Simulation summary

Q: What does RPBE ΔSCF on r2SCAN+rVV10 geometries give for a surface Ir atom (bonded to 9 Ir, and to O and Ru of the adsorbate; 0.1 Å above the adsorbate-free surface's top heavy atom) beside reacted RuO4 (split into O3Ru (on Ir) and O (on Ir)) on adsorbate-free Ir(111) (surface concentration Γ = 0.98 nm⁻²) (remark: its lab check passed, but had no case like this; other products may be lower)?
A: The core-level Ir 4f7/2 binding energy (from the Fermi level, calibrated to one measured line) is 60.70 eV and the core-level Ir 4f7/2 binding-energy shift (relative to the substrate's own line) is -0.11 eV.